CdBa₂N₂ (110) surface in I4/mmm, #139; r²SCAN; valence band maximum below the vacuum level 2.7 eV
Cu₂O (100) surface in C2/m, #12; r2SCAN+U+rVV10; valence band maximum below the vacuum level 5.0 eV; vs expt.: Cu2O (Pn-3m): ionisation energy 5.4 eV
Co₂Fe₃B₂ (131) surface in Cmmm, #65; r²SCAN; surface energy per unit area 2.6 J/m^2
graphitic ZnO; HSEsol; net spin moment 0.0 μB/atom; vs expt.: ZnO (P63mc): saturation moment per atom 0.0045 μB (298 K, defect-induced magnetism, 480 nm thick film, maximum versus thickness; bulk is diamagnetic, SQUID magnetometry)
Be₂CaP₂ in P3̄m1, #164; r2SCAN+rVV10; theoretical density 2.51 g/cm3; decomposition energy ΔEd (compound minus competing phases) -124 meV atom⁻¹; cohesive energy Ec 4.28 eV/atom
chalcopyrite ZnSiAs₂ (110) surface in I4̄2d, #122; r²SCAN; valence band maximum below the vacuum level 5.4 eV
Heusler Ni2TiGa in Fm-3m; r²SCAN; shear modulus 56 GPa; modulus of elasticity in tension 153 GPa
Al₃Zn₃Pt₅Ir in P3m1, #156; MS2; mean atomic volume 14 Å³ per atom
3R-MoS₂ in R3m, #160; r2SCAN+D4; net spin moment 0.0 μB/atom
ordered Hf₂.₅Zr₀.₅S₄ in Pm, #6; r²SCAN; formation energy from the elements -1.8 eV/atom
Nb₈Ag₅O₂₄ in P2/m, #10; r²SCAN; calculated band gap Eg 0.0 eV
ordered inverse spinel SnMg₂O₄ in P4₁22, #91; r²SCAN; net spin moment 0.0 μB/atom